HSE06 ΔSCF on r2SCAN geometries predicts that a Ga atom (neighbours O at 1.83, 1.89 and 1.90 Å; H at 1.61 Å; nearest metal Zn at 3.01 Å; 1.61 Å from the defect) at an O vacancy holding two H (charge 0; as two H on metals; the missing O was bonded to 1 In, 1 Ga and 1 Zn; nearest metals Ga at 1.7 Å, Zn at 1.8 Å, In at 2.7 Å, Zn at 2.8 Å and In at 3.5 Å) in amorphous InGaZnO4 with a low mass density of 5.24 g cm⁻³ (remark: not checked against measurements; a learned potential made the glass) has a ΔE_B(Ga 2p) with respect to the pristine-film Ga average of -0.03 eV.